Simulation summary

Formula  Space group  Theory  Incompressibility [GPa]
pyrochlore Ca₂Ru₂O₇  -  r²SCAN+U  167
Al16P8I13Br11  P1  r2SCAN  20
niobium rhodium boride Nb₃Rh₂B₄  Immm, #71  r2SCAN  273
potassium barium iron sulfide KBa₁₅Fe₈S₃₂  Cm, #8  r²SCAN+rVV10  42
Nb3Mn2Si3  Cmcm  r2SCAN  172
intermetallic Mg₃Rh₂Pd₂Bi  P4/nmm, #129  r2SCAN  47
B₇O₂N₅F₂  P2₁, #4  r²SCAN+rVV10  49
Ag2InTe3  Imm2  r2SCAN  43
TlLa₄AlTiTa₄O₂₀  P-1, #2  r2SCAN  50
silver tantalum sulfide Ag₂Ta₃S₆  P6₃/mmc, #194  r2SCAN  90
Ag4CdGe2S7  Cc  r2SCAN  53
strontium tin oxide Sr₄SnO₆  R-3c, #167  r²SCAN+rVV10  101